First-principles data

Fe3Pt2Ni (C2/m), (100) surface, 12.8 Å film | r2SCAN | N(E) within ~0.2 eV of EF: 0.650 states/eV per atom | spin polarization near EF: -55.09 % | largest single-site spin moment (m_max): 3.269 μB
Ir2Ni (#139), (0 0 1) surface plane, 21.6-Å-thick slab | r2SCAN | N(E) within ~0.2 eV of EF: 1.223 states/eV per atom